Computed values

W at the symmetric Σ3 (111)[11̄0] tilt GB in body-centered cubic Mo, substitutional at Mo site, 5.82 solute atoms/nm² / r2SCAN + Landauer transport (remark: this method missed its lab check on pure metals' clean boundaries; the solute hardly binds there; the solute's site lies off the boundary plane; may not be converged) / RA_doped − RA_clean 0.040 fΩ m² / area-normalized resistance 0.827 fΩ m² / average probability of electron reflection 50.0 % / Landauer G/A 0.6055 ×10¹⁵ S/m²
C at the Σ11 [11̄0] symmetric tilt grain boundary with (113) boundary plane in fcc Rh, interstitial solute, 1.19×10¹⁴ atoms/cm² / PBEsol + Landauer transport (remark: the same calculation in r2SCAN missed its lab check on pure metals' clean boundaries; may not be converged) / RA_doped − RA_clean 0.012 fΩ m² / area-normalized resistance 0.213 fΩ m² / average probability of electron reflection 33.4 % / Landauer G/A 1.564 ×10¹⁵ S/m²
interstitial N at an asymmetric Σ75 (3 4̄ 0)/(2 1̄1 10) GB in fcc Cu, 52.2°, number 2 of 90 candidate sites, most stable first, ranked by a machine-learned force field, solute areal density 1.04 nm⁻² / PBEsol + Landauer transport (remark: the same calculation in r2SCAN missed its lab check on pure metals' clean boundaries; may depend on the cell's size) / RA_doped − RA_clean 0.106 fΩ m² / area-normalized resistance 0.301 fΩ m² / average probability of electron reflection 26.0 % / Landauer G/A 0.8649 ×10¹⁵ S/m²
NiAl (CsCl structure) Σ3 (112)[11̄0] STGB containing Mo substituted for Ni, solute coverage of 1.24 nm⁻² / r2SCAN + Landauer transport (remark: this method missed its lab check on pure metals' clean boundaries; may not be converged) / RA_doped − RA_clean 0.323 fΩ m² / area-normalized resistance 0.614 fΩ m² / average probability of electron reflection 39.1 % / Landauer G/A 0.6371 ×10¹⁵ S/m²
O at the (101̄2)[12̄10] symmetric tilt grain boundary in hcp Ru, interstitial solute, 5.84×10¹⁴ atoms/cm² / PBEsol + Landauer transport (remark: the same calculation in r2SCAN missed its lab check on pure metals' clean boundaries) / RA_doped − RA_clean 0.193 fΩ m² / area-normalized resistance 0.736 fΩ m² / average probability of electron reflection 56.1 % / Landauer G/A 0.7615 ×10¹⁵ S/m²
Ni at the symmetric Σ3 (111)[11̄0] tilt GB in body-centered cubic W, interstitial solute, 5.75×10¹⁴ atoms/cm² / LAK + Landauer transport (remark: the same calculation in r2SCAN missed its lab check on pure metals' clean boundaries; may not be converged) / RA_doped − RA_clean -0.54 fΩ m² / area-normalized resistance 1.14 fΩ m² / average probability of electron reflection 45.7 % / Landauer G/A 0.4008 ×10¹⁵ S/m²
Cu-decorated Σ3(111)/[11̄0] coherent twin GB in fcc-Ir, substitutional at Ir site, 5.21 solute atoms/nm² / r2SCAN + Landauer transport (remark: this method missed its lab check on pure metals' clean boundaries; may not be converged) / RA_doped − RA_clean 0.398 fΩ m² / area-normalized resistance 0.496 fΩ m² / average probability of electron reflection 48.5 % / Landauer G/A 0.9767 ×10¹⁵ S/m²
Σ5 (310)[001] symmetrical tilt grain boundary of CsCl-type RuAl with interstitial fluorine, solute coverage of 1.18 nm⁻² / PBEsol + Landauer transport (remark: the same calculation in r2SCAN missed its lab check on pure metals' clean boundaries; may not be converged) / RA_doped − RA_clean 0.010 fΩ m² / area-normalized resistance 2.26 fΩ m² / average probability of electron reflection 74.8 % / Landauer G/A 0.3313 ×10¹⁵ S/m²